La-substituted polar orthorhombic ZrO2 with La on 12.5% of cation sites and 3.12% of the O sites vacant to compensate it ((111) epitaxial film, 0% biaxial strain, alloy modeled by one Zr28La4O62 SQS) was studied in PBEsol (remark: not checked against measurements; the polar phase is strongly distorted), where its mean static k value at fixed strain equals 31.8, its out-of-plane static dielectric constant at fixed strain equals 28.3, its tr(ε_∞)/3 equals 5.39, its ε_11^S (static, a = long axis) equals 25.2, its b-axis static k value at fixed strain equals 33.1 and its polar-axis (c) static dielectric constant, strain-clamped equals 37.2.